HSE06 on r²SCAN geometries run on low-density amorphous structure of InGaZnO4 at 4.75 grams per cubic centimetre, O atom (bonded to 2 In and 1 Ga; 2.97 Å from the defect) at an O vacancy holding one H (charge +1; as H on metal; the missing O was bonded to 2 In and 1 Ga; nearest metals Ga at 1.9 Å, In at 2.1 Å, In at 2.5 Å, Ga at 3.3 Å and In at 3.7 Å) (remark: such values missed their lab check; a learned potential made the glass) finished: ¹⁷O NMR quadrupolar coupling parameter C_Q = 5.05 MHz